Calculated properties

## RhZnAl3 [P21/c, monoclinic]
DFT (r2SCAN) results
Rh 4d projected DOS at the Fermi level (states/eV per Rh atom): 0.024
Zn 3d projected DOS at the Fermi level (states/eV per Zn atom): 0.001
Al 3p projected DOS at the Fermi level (states/eV per Al atom): 0.018

## Na2SrCl4 [Cmcm]
r²SCAN+rVV10 results
⟨q_Bader⟩(Na): 0.88 e
⟨q_Bader⟩(Sr): 1.64 e
⟨q_Bader⟩(Cl): -0.85 e

## NaCeP2S6 [P-1, triclinic]
DFT (r2SCAN) results
E_above_hull: 0.0 meV/atom
crystal binding energy relative to isolated atoms: 4.06 eV per atom
density ρ: 2.89 g/cm^3

## potassium hexafluoroplatinate(IV) [P-3m1, trigonal]
DFT (r2SCAN) results
incompressibility: 34 GPa

## Na2UO2Cl4 [C2/m, monoclinic]
hybrid DFT (HSE06) results
computed direct band gap: 4.11 eV
computed band gap including spin-orbit coupling: 3.82 eV
computed smallest direct gap including spin–orbit coupling (SOC): 3.85 eV

## 2H delafossite cuprous chromite
r²SCAN+U results
n(Cu 3d) per atom summed over filled states: 9.6
band center ε_3d − E_VBM of occupied Cu states: -1.60 eV
n(Cr 3d) per atom summed over filled states: 4.1
band center ε_3d − E_VBM of occupied Cr states: -3.01 eV
n(O 2p) per atom summed over filled states: 5.1
band center ε_2p − E_VBM of occupied O states: -4.90 eV

## lithium disilicate [Pbcn, orthorhombic]
DFT (r2SCAN) results
⟨q_Bader⟩(Li): 0.90 e
⟨q_Bader⟩(Si): 3.34 e
⟨q_Bader⟩(O): -1.69 e

## Zr2Ir5Si3 [Cmc21]
DFT (r2SCAN) results
density of states at the Fermi level with spin-orbit coupling: 0.36 per eV per atom
cohesive energy per atom with spin-orbit coupling (SOC): 6.63 eV per atom

## SrLa5Al3 [P63/mcm, hexagonal]
DFT (r2SCAN) results
ħω_p (intraband, unscreened): 2.33 eV
lowest bare plasma energy over all polarisations: 1.98 eV
lowest bulk plasmon energy: 11.63 eV
−Re(ε)/Im(ε) at a wavelength of 633 nm: 0.34
solar-weighted absorptance of an optically thick sample: 40 %
luminous transmittance of a 10 nm thick film: 23 %

## AcCoTcO6 [P312, trigonal]
r²SCAN+U results
cobalt electric field gradient (Vzz): 1.74 ×10²¹ V/m²
EFG asymmetry parameter η at the Co site: 0.17
Co quadrupolar coupling constant CQ (absolute value): 17.7 MHz
highest nuclear quadrupole resonance frequency of cobalt: 3.78 MHz
actinium electric field gradient (Vzz): -10.3 ×10²¹ V/m²
EFG asymmetry parameter η at the Ac site: 0.01

## Ni3Sb4O6F6 [I-43m, cubic]
hybrid DFT (HSE06) results
computed energy band gap: 4.31 eV

## NbSeS [P63mc]
r²SCAN+rVV10 results
net magnetic moment μ: 0.00 Bohr magnetons per atom

## Sc3NiPd2Sn3 [P-62m, hexagonal]
DFT (r2SCAN) results
Im ε_inter at ħω = 0.5 eV: 5.3
Im ε_inter at ħω = 0.75 eV: 13
Im ε_inter at ħω = 1 eV: 33
Im ε_inter at ħω = 1.25 eV: 32
Im ε_inter at ħω = 1.5 eV: 28
Im ε_inter at ħω = 2 eV: 21

## CrNiIr [P21/m, monoclinic]
DFT (r2SCAN) results
remark: metallic, and in good metals electrons carry most of the heat
K/G: 1.92
longitudinal sound velocity: 5.23 km/s
shear-wave speed cs: 2.90 km/s
mean sound velocity vm: 3.23 km/s
Debye temperature: 416 K
glass limit of κ_lat: 1.1 W/mK

## KCu2TaSe4 [Ama2, orthorhombic]
hybrid DFT (HSE06) results
computed direct band gap: 2.51 eV
computed band gap including spin-orbit coupling: 2.48 eV
computed smallest direct gap including spin–orbit coupling (SOC): 2.48 eV

## CaPaWO6 [P-31c, trigonal]
DFT (r2SCAN) results
me* (DOS): 2.9 m₀
Nc at 300 K: 1.2e+20 cm⁻³
energy offset of the next same-spin conduction band: 0.01 eV
absolute energy difference between the majority- and minority-spin conduction band edges: 0.24 eV
mh*: 11 m₀
valence-band density-of-states effective mass: 12 m₀